First-principles data

A Ga atom (bonded to 4 O; 3.87 Å from the defect) at an O vacancy (charge 0; the missing O was bonded to 1 In and 3 Zn; nearest metals In at 1.5 Å, Zn at 2.0 Å, Zn at 2.1 Å, Zn at 2.2 Å and Ga at 3.9 Å) in amorphous form of InGaZnO4 was studied in HSE06 on r²SCAN geometries (remark: such values missed their lab check; a learned potential made the glass), where its C_Q(⁷¹Ga) equals -9.9 MHz.